Calculated properties

Task: estimate the B3LYP-D4/C-PCM result for the first intermediate in the aqueous cleavage of the Hf-O bond of Hf(OH)3-OZr(OH)3 (a cluster model of doped or mixed HfO2) by HF2⁻ (3 further explicit waters, etchant at 1 mol/L, a path on which the metal first binds the new group; at this point: with the bond whole and a new group other than water on the metal).
Answer: bond angle between the newly attached and departing groups 85 deg